Simulation summary

Compound & Symmetry & Case & Method & Remark & Result \\
\hline
reaction Rh(EtCp)(cod)* → Rh(cyclo[CH2CH2CHCHCH2CHCHCH])(EtCp)* + H* on Rh(211) precovered with 1.1 (EtCp) per nm² & - & 1.78 nm² cell, cod: 1,5-cyclooctadiene & harmonic transition-state theory on RPBE//rev-vdW-DF2 & may be too fast, as any rise to the separated fragments isn't counted & log10 of the reactive sticking coefficient at 300 °C, neglecting site blocking by the layer -24.1 \\
amorphous Ga-Zn oxide (Ga:Zn = 5:1) & - & O atom (neighbours Ga at 1.80 Å (which has 4 O), Ga at 1.84 Å (3 O); 2.34 Å from the defect) at an O vacancy (charge 0; the missing O was bonded to 3 Ga; nearest metals Ga at 1.2 Å, Ga at 1.7 Å, Ga at 2.6 Å, Ga at 3.1 Å and Ga at 3.1 Å) & r2SCAN ΔSCF & not checked against measurements; a learned potential made the glass; includes a lasting rearrangement of the glass & ΔE$_B$(O 1s) with respect to the pristine-film O average -0.81 eV \\
bilayer of MoSiGeN4 (N-Si-N-Mo-N-Ge-N from the bottom) on MoSiGeN4 (N-Ge-N-Mo-N-Si-N from the bottom) sliding from AbBcBbA BcCaCcB to AbBcBbA CaAbAaC stacking & - & stacking notation starts at the bottom, capitals mark anions & optB86b-vdW & not checked against measurements & formation energy of a shear domain wall within the FK model 1.553 eV/nm; Frenkel-Kontorova tensile soliton energy 2.623 eV/nm; domain wall (DW) width (tensile type, Frenkel-Kontorova estimate) 11.19 nm \\
gas-phase reaction of IrCl₃ with N₂H₄ giving the oxidative-addition product Ir(NH₂)₂Cl₃ & - & - & r2SCAN-D4//ωB97X-D3(BJ) & the same calculation in ωB97M-V missed its lab check on activation energies; strong spin-orbit coupling is left out & enthalpy of activation at 298 K (triplet pathway, from separated reactants) -69.3 kJ/mol \\
the gas-phase ligand exchange InH(CH3)2 + BH3 → InH2(CH3) + BH2CH3 & - & - & r2SCAN-D4//ωB97X-D3(BJ) & not checked against measurements & molar reaction enthalpy Δ$_r$H at T = 298 K -40.0 kJ/mol \\
reaction Ni(CH2CHCH2)(Cp)* → Ni(cyclo[CCHCHCHCH])(CH2CHCH2)* + H* on Ni-terminated δ-Ni2Si(100) (axes b < a < c) precovered with 5.7 CH3 per nm² & - & in-plane cell area 1.05 nm² & harmonic transition-state theory on r2SCAN+rVV10//rev-vdW-DF2 & the same calculation in rev-vdW-DF2 missed its lab check on clean surfaces' barriers; the layer rearranges into a higher form than its reference, and a lower one may exist; the barrier may be too low, as DFT didn't follow the whole path; any barrier to entering the layer is left out; may be too fast, as any rise to the separated fragments isn't counted & log10 of the reactive sticking coefficient at 300 °C, neglecting site blocking by the layer -2.7 \\
cubic IrAl & Pm$\bar{3}$m, No. 221 & vacancy-assisted Ni migration, occupying the Ir lattice site, associated with a missing Ir atom & r2SCAN & not checked against measurements; the ideal crystal is unstable in this method; may not be converged with the cell's size & impurity–vacancy binding energy (positive if attractive) -0.17 eV \\
t-zirconia & - & Si incorporated on the Zr sublattice & DD-RSH-CAM & the carriers may be the host's own & E$_{CBM}$ - E(-2/0) 0.54 eV \\
m-hafnium oxide & - & vacancy–W defect pair (V$_{\mathrm{O}}$–W$_{\mathrm{Hf}}$), charge +2, spin 1, on the O site with 3 Hf at a mean 2.08 Å, about C1 symmetry, nucleus: W with 6 O at 1.93 to 2.23 Å, part of the defect and with the most spin & r2SCAN on HSE06 geometries & transition-metal guests' couplings missed their lab check; the orbital term is left out, and may be large; the isotropic part lacks core polarization; in a test radical the isotropic part was over 25% off the all-electron value & dipolar hyperfine constant T(¹⁸³W) (A∥ = A$_{iso}$ + 2T) 12.6 MHz \\
amorphous In-Ga oxide (In:Ga = 1:1) & - & O atom (bonded to 3 In and 1 Ga; 3.12 Å from the defect) at interstitial H (charge +1; as a hydroxyl; nearest metals Ga at 2.4 Å, Ga at 2.5 Å, In at 2.6 Å, In at 2.6 Å and In at 2.7 Å) & r2SCAN & not checked against measurements; a learned potential made the glass; without the cell's charged background, about 0.2 eV higher per unit of positive charge; with the core hole its sign may differ & initial-state ΔBE(O 1s) vs. the O mean in the defect-free film 0.13 eV; O 1s binding energy shift in the initial-state approximation, relative to the same atom without the defect 0.09 eV \\
amorphous In-Ga-O with In:Ga = 2:1 & - & O atom (bonded to 2 In and 1 Ga; 3.26 Å from the defect) at an O vacancy holding one H (charge -1; as H on metal; the missing O was bonded to 1 In and 2 Ga; nearest metals In at 1.5 Å, Ga at 2.1 Å, Ga at 2.1 Å, In at 3.2 Å and Ga at 3.4 Å) & r2SCAN & not checked against measurements; a learned potential made the glass; the structure isn't a minimum in HSE06; it may ionize in a larger cell; metals trap two of the electrons, and in HSE06 such forms are almost never as stable as charge +1; without the cell's charged background, about 0.2 eV higher per unit of positive charge; with the core hole its sign may differ & initial-state ΔBE(O 1s) vs. the O mean in the defect-free film -0.07 eV; O 1s binding energy shift in the initial-state approximation, relative to the same atom without the defect -0.24 eV \\
amorphous indium gallium zinc oxide with an atomic ratio of In:Ga:Zn = 3:2:1 & - & O vacancy with one H 3.4 Å away (charge 0; as H on metal; the missing O was bonded to 2 In and 2 Ga; the metals nearest to the vacant site are Ga at 1.9 Å, In at 2.0 Å, Zn at 2.2 Å, Ga at 2.9 Å and Zn at 3.7 Å) & HSE06 & not checked against measurements; a learned potential made the glass; a separate and much higher structure than the next lower charge's & energy above the average of the two neighbouring charge states (positive values indicate a form that is never stable) 2.13 eV \\
the reaction H2* + F* → HF* + H* on Hf/N-terminated HfN(100) & - & - & harmonic transition-state theory on RPBE//rev-vdW-DF2 & freeing the products takes more than this barrier; only an estimate, as no saddle converged; a reactant or product has no intact minimum & log10 of the site-normalized forward rate constant in s⁻¹ at unit coverages, 200 °C -4.3; log10 of the site-normalized forward rate constant in s⁻¹ at unit coverages, 300 °C -1.6; log10 of the site-normalized forward rate constant in s⁻¹ at unit coverages, 400 °C 0.3 \\
Sc-W co-doped Pbcn HfO$_2$ (6.25 cat.% Sc, 3.12 cat.% W) & - & fully relaxed Hf$_{29}$Sc$_2$WO$_{64}$ supercell, one special quasi-random structure & r2SCAN+rVV10 & - & Bader charge of Sc (average) 2.15 e; Bader charge of Hf (average) 2.74 e; Bader charge of W (average) 3.18 e; Bader charge of O (average) -1.36 e \\
amorphous In-Ga oxide (In:Ga = 1:2) & - & Ga atom (bonded to 5 O; to 4 O without the defect; 2.15 Å from the defect) at an O vacancy (charge +2; the missing O was bonded to 1 In and 2 Ga; nearest metals Ga at 2.1 Å, Ga at 2.4 Å, Ga at 2.8 Å, In at 3.2 Å and Ga at 3.4 Å) & r2SCAN & not checked against measurements; a learned potential made the glass; includes a lasting rearrangement of the glass; without the cell's charged background, about 0.2 eV higher per unit of positive charge; with the core hole its sign may differ & initial-state ΔBE(Ga 1s) vs. the Ga mean in the defect-free film 0.18 eV; Ga 1s binding energy shift in the initial-state approximation, relative to the same atom without the defect 0.16 eV \\
cubic cobalt & Fm$\bar{3}$m, No. 225 & kink in a step parallel to the [011] direction on the (100) facet, averaged over cobalt atoms having 8 neighbors within a 2.94 Å radius, from high-index (11 $\bar{2}$ 1) without reconstruction, 7.3 Å between kinks, terraces of width 9.0 Å & PBEsol & - & outward relaxation perpendicular to the vicinal surface relative to the bulk-terminated position -0.06 Å; mean bond strain with respect to the bulk crystal -1.0 %; occupied d-band center relative to the Fermi level -2.07 eV; atomic magnetic moment 1.81 μ_B \\